Computed values

With PBE0-D3(BJ)//ωB97X-D3(BJ), we obtain for the SiF$_2$⁺ + SiH$_3$ + 2e⁻ channel in electron ionization of gas-phase Si(SiH$_3$)F$_2$ (remark: not checked against measurements) a thermodynamic energy threshold E$_{thr}$ at 0 K of 11.98 eV.

Calculations on the gas-phase dissociative ionization e⁻ + MgH(OMe) → MgH + OCH3⁺ (rearranged) + 2 e⁻ with B2GP-PLYP-D3(BJ)//ωB97X-D3(BJ) (remark: not checked against measurements) yield a thermodynamic energy threshold E$_{thr}$ at 0 K of 11.35 eV.

With ωB97M-V//ωB97X-D3(BJ), we obtain for the gas-phase dissociative electron attachment e⁻ + Ta(NtBu)H2 → Ta(NtBu)H + H⁻ (remark: not checked against measurements; a ground state's spin is unsure; spin-contaminated; lacks the spin-orbit correction) a thermodynamic energy threshold E$_{thr}$ at 0 K of 2.60 eV.

With B2GP-PLYP-D3(BJ)//ωB97X-D3(BJ), we obtain for the gas-phase dissociative ionization e⁻ + WCl5(OMe2) → WCl5 + Me2O⁺ + 2 e⁻ (remark: not checked against measurements) a thermodynamic energy threshold E$_{thr}$ at 0 K of 10.72 eV.

With PBE0-D3(BJ)//ωB97X-D3(BJ), we obtain for dissociative ionization of gas-phase ZnBrI by electron impact to give ZnBr⁺ + I + 2e⁻ (remark: not checked against measurements) a thermodynamic energy threshold E$_{thr}$ at 0 K of 11.93 eV.

With B2GP-PLYP-D3(BJ)//ωB97X-D3(BJ), we obtain for the gas-phase ion-pair formation e⁻ + InMe(NiPr2) → In(NiPr2)⁺ + CH3⁻ + e⁻ (remark: not checked against measurements) a thermodynamic energy threshold E$_{thr}$ at 0 K of 7.31 eV.

With r²SCAN-D4//ωB97X-D3(BJ), we obtain for the gas-phase dissociative electron attachment e⁻ + BCl2(NMe3) → BCl(NMe3) + Cl⁻ (remark: not checked against measurements) a thermodynamic energy threshold E$_{thr}$ at 0 K of 1.11 eV.

Calculations on the gas-phase dissociative ionization e⁻ + n-C5H12 → CH3CH2CHCH2CH3 + H⁺ + 2 e⁻ (parent molecule: pentane) with ωB97M-V//ωB97X-D3(BJ) yield a thermodynamic energy threshold E$_{thr}$ at 0 K of 17.61 eV.